crystal & symmetry & theory & remark & result \\
\hline
Sc4PdHg & P4/mmm & HSE & - & volume per atom 21.9 Å³/atom \\
tetragonal Ga$_2$ScYN$_4$ & P4mm, tetragonal & HSE & - & formation energy -0.92 eV atom⁻¹ \\
rhombohedral Ga$_3$AlInCuO$_8$ & R3m, rhombohedral & MACE-MPA-0 (machine-learned potential) & - & volume per atom 11.0 Å³/atom \\
hexagonal ZnTa$_5$ & P$\bar{6}$2m, hexagonal & rVV10 & doubtful: it includes the strain energy of another functional's geometry & formation energy 0.26 eV atom⁻¹ \\
orthorhombic VNa$_3$S$_2$Se$_2$ & Cmm2, orthorhombic & r²SCAN & - & lowest optical phonon frequency at Γ (imaginary shown as negative) 32.66 cm^-1; average high-frequency dielectric constant 2.434; zero-frequency electronic refractive index (directional average) 1.560 \\
trigonal Ag$_2$SrS$_2$ & P$\bar{3}$m1, trigonal & HSE & - & unit cell dimension a 4.299 Å; unit cell dimension c 7.011 Å; density ρ 5.439 g/cm^3; mean nearest-neighbour (NN) spacing 2.725 Å; average distance between Sr and its 6 nearest neighbours 2.998 Å \\
hexagonal CdSrSi & P6$_3$/mmc, hexagonal & HSE & - & C44 32.29 GPa; Voigt-Reuss-Hill Poisson ratio ν$_{VRH}$ 0.189; polycrystalline longitudinal sound velocity 4.440 km/s; transverse elastic wave velocity in the polycrystal 2.748 km/s; Θ$_D$ (elastic) 302.0 K \\
monoclinic AlCsSe$_3$ & Cc, monoclinic & PBEsol+SOC & doubtful: it includes the strain energy of another functional's geometry & formation energy -0.89 eV atom⁻¹ \\